Computed values

When a (11-20) slab of Hf₂GaC (space group R-3m, No. 166) (9.8 Å film) is calculated with r²SCAN, the surface energy is 2.52 J/m². We ran LDA on Co2Pt3Ni4 (space group C2/m) (remark: doubtful: it includes the strain energy of another functional's geometry) and found that its energy of formation is -0.04 eV per atom. When Ti4IrAu (space group P4/mmm) is calculated with LDA, the density of states within about 0.4 eV of the Fermi level is 0.630 states/eV per atom. We ran HSE06 on a neutral Sr vacancy (V_Sr) in ordered Sr₀.₅Ca₀.₅Ag (space group Pmma, No. 51) (32-atom cell) and found that its density of states within about 0.4 eV of the Fermi level is 0.468 states/eV per atom. We ran r²SCAN on TlIn₄I₅ (space group Immm, No. 71) and found that its volume is 42.7 Å³ per atom. We ran PBEsol on a (001)-oriented slab of SrIr₄Ga₂Ge₄ (about 9 Å thick (on the ordered crystal's own axes), with Si for the outermost Ge) and found that its mean distance to the nearest neighbour is 2.464 Å, its height between the outermost atoms is 7.883 Å and its distance from a replaced site to the nearest atom of the rest of the film is 2.386 Å. We ran PBEsol on Ba substituting for La in LaAlO3 (space group I4/mcm) (12.5% Ba) and found that its computed widest gap near the Fermi level is 3.666 eV and its computed gap between filled and empty levels is 0.000 eV. As measured, undoped LaAlO3 (perovskite) has a band gap of 5.6 eV (d-state bandgap). We ran r2SCAN+SOC on the (11-20) surface of Cs2KI3 (space group P-3m1) (5.2 Å film) (remark: doubtful: it includes the strain energy of another functional's geometry) and found that its surface energy is 0.15 J/m². We ran LDA on a (110) slab of HfTi₂C₂N (space group I4mm, No. 107) (8.8 Å film) and found that its density of states within about 0.2 eV of the Fermi level is 0.247 states/eV per atom. When a neutral Ni vacancy in ZrCo3Ni3Ge6 (space group P31m) (39-atom cell) is calculated with HSE06, the density of states within about 0.4 eV of the Fermi level is 0.325 states/eV per atom. When Nb₂FePtSn₂ (space group I-42d, No. 122) is calculated with r²SCAN, the energy of formation is -0.37 eV per atom. When neutral antisite Ni on the Se sublattice (Ni_Se) in Ni₃Bi₂Se₂ (space group I2₁3, No. 199) (28-atom cell) is calculated with HSE06, the density of states within about 0.4 eV of the Fermi level is 0.300 states/eV per atom. When Co3Ag2PdSb6 (space group R-3) is calculated with PBEsol, the volume is 18.9 Å³ per atom. We ran PBEsol on a (010) film of ScAu5 (about 8 Å thick, with Pt for the outermost Au) and found that its density of states within about 0.2 eV of the Fermi level is 0.380 states/eV per atom. We ran PBEsol on a (11-20) slab of CaLaPt₄In₂ (space group P-6m2, No. 187) (6.9 Å film) and found that its surface energy is 1.12 J/m². We ran PET-OMAD-S (machine-learned potential) on Pb substituting for In (site 3 of 5) in Sr3ScIn12 (space group P4/mmm) (1 in 24) and found that its substitution energy is -0.03 eV.